* Al₃As₄N₂Sb₃ (No. 156): MACE-MPA-0 (machine-learned potential) formation enthalpy -0.02 eV per atom
* S₇SeZn₈ (No. 156): LDA calculated band gap Eg 1.59 eV
* Ti4Si3Ge (P2/m), at 10 GPa: PBEsol lattice parameter a 4.076 Å, lattice constant b 3.564 Å, lattice constant c 7.471 Å, ρ 5.330 g/cm3, mean distance to the closest neighbouring atom 2.571 Å, shortest Si nearest-neighbour distance 2.552 Å
* FeNiPt₂ (No. 123), at a pressure of 1.5 GPa: PBE magnetization M 1.19 μ_B/atom